Calculated properties

CdCrO2 (space group P21/m)
functional: GGA-PBE
formation energy per atom: -1.1 eV per atom

Cs₆OI₄ (space group R3̄c)
functional: LDA
formation energy per atom: -1.9 eV per atom

Sn₂SiGeO₈ (space group Immm)
functional: MACE-MPA-0 (machine-learned potential)
formation energy per atom: -2.0 eV per atom

CoNi3Cu2Sn6 (space group P-3m1)
functional: GGA-PBE
remark: doubtful: it includes the strain energy of another functional's geometry
formation energy per atom: -0.1 eV per atom

Pb2SrIrO6 (space group Fm-3m)
functional: GGA-PBE
remark: doubtful: it includes the strain energy of another functional's geometry
formation energy per atom: -1.2 eV per atom

zinc silicon nitride (space group R3m)
functional: PBE+D4
formation energy per atom: -0.6 eV per atom

AgCo (space group P-6m2)
functional: PET-OMat-S (machine-learned potential)
formation energy per atom: 0.4 eV per atom

La₂CoHfO₆ (space group P4/mmm)
functional: AM05
remark: doubtful: it includes the strain energy of another functional's geometry
formation energy per atom: -2.9 eV per atom

Pb₂SnTiO₆ (space group P4/mmm)
functional: GGA-PBE
formation energy per atom: -1.7 eV per atom

MnGe₄Se₂Te₃ (space group I4mm)
functional: GGA-PBE
formation energy per atom: -0.1 eV per atom

LaGa6 (space group Pm-3m)
functional: WC
formation energy per atom: 0.3 eV per atom

Mg2HfZrO6 (space group P4/mmm)
functional: r²SCAN
formation energy per atom: -2.8 eV per atom

Ta3Co20B6 (space group Fm-3m)
functional: GGA-PBE
formation energy per atom: -0.3 eV per atom

MnPd (space group P6̄m2)
functional: GGA-PBEsol
remark: not the ground state
formation energy per atom: 0.1 eV per atom

BiScSeTe₂, 2D sheet
functional: LDA
remark: doubtful: it includes the strain energy of another functional's geometry
formation energy per atom: -0.7 eV per atom

Hf₂RuNiSi₂ (space group R3̄m)
functional: r²SCAN
remark: doubtful: it includes the strain energy of another functional's geometry
formation energy per atom: -0.4 eV per atom

Ta2O5 (space group Pbam)
functional: revPBE
remark: doubtful: it includes the strain energy of another functional's geometry
formation energy per atom: -2.6 eV per atom
experiment: Ta2O5 (phase not stated): formation enthalpy -489 kcal/mol (298 K)

V3Ga2N (space group P4132)
functional: revPBE
remark: doubtful: it includes the strain energy of another functional's geometry
formation energy per atom: -0.5 eV per atom

Ge₆SiO₈ (space group P6₃mc)
functional: SevenNet-l3i5 (machine-learned potential)
formation energy per atom: -1.5 eV per atom

MnAl₂F₉ (space group Cmcm)
functional: PBE+U
formation energy per atom: -3.5 eV per atom

tin dioxide (space group P6₂22)
functional: PBE+D3
remark: doubtful: it includes the strain energy of another functional's geometry
formation energy per atom: -1.3 eV per atom
experiment: SnO2 (tetragonal, P42/mnm): formation enthalpy -580.7 kJ/mol (298 K)

BaNiAlF₇ (space group C2/c)
functional: PBE+U
formation energy per atom: -3.5 eV per atom

GaNbSe2Te2 (space group P-6m2)
functional: rev-vdW-DF2
formation energy per atom: -0.3 eV per atom

cubic perovskite potassium germanium iodide
functional: TPSS
formation energy per atom: -0.9 eV per atom